{"formula": "MgCu2-type Fe2Pr", "xc": "r2SCAN meta-GGA", "Drude plasma frequency [eV]": 3.13, "root mean square (RMS) electron velocity on the Fermi surface [×10⁵ m/s]": 2.71, "interconnect figure of merit ρλ [×10⁻¹⁶ Ω m²]": 15.7, "spin polarisation of the current [%]": -3}
{"formula": "GdAl3C3", "sg": "P63/mmc", "xc": "r2SCAN meta-GGA", "Drude plasma frequency [eV]": 0.84, "root mean square (RMS) electron velocity on the Fermi surface [×10⁵ m/s]": 3.98, "interconnect figure of merit ρλ [×10⁻¹⁶ Ω m²]": 292, "minimum plasma frequency [eV]": 0.81, "largest principal plasma frequency [eV]": 0.89, "ρλ along the most favorable axis [×10⁻¹⁶ Ω m²]": 266}
{"formula": "SrAu2In", "sg": "P63/mmc", "xc": "r2SCAN meta-GGA", "Drude plasma frequency [eV]": 5.78, "root mean square (RMS) electron velocity on the Fermi surface [×10⁵ m/s]": 8.77, "interconnect figure of merit ρλ [×10⁻¹⁶ Ω m²]": 13.9, "minimum plasma frequency [eV]": 3.73, "largest principal plasma frequency [eV]": 6.57, "ρλ along the most favorable axis [×10⁻¹⁶ Ω m²]": 11.4}
{"formula": "Ga4ZnCo5", "sg": "#123", "xc": "r2SCAN meta-GGA", "Drude plasma frequency [eV]": 3.28, "root mean square (RMS) electron velocity on the Fermi surface [×10⁵ m/s]": 4.12, "interconnect figure of merit ρλ [×10⁻¹⁶ Ω m²]": 20.0, "minimum plasma frequency [eV]": 2.84, "largest principal plasma frequency [eV]": 3.48, "ρλ along the most favorable axis [×10⁻¹⁶ Ω m²]": 17.7}